First-principles data

crystal	space group	system	method	remark	result
Na₂PdC₂	P3̄m1	(0001) biaxial strain, ε∥ = +2%, ε⊥ = 0	GLLB-SC	-	electron effective mass 0.31 m_e
BiSbSeTe₂	P2/m	-	DFT (PBEsol)	doubtful: it includes the strain energy of another functional's geometry	energy relative to the P21/m order 0.375 meV/atom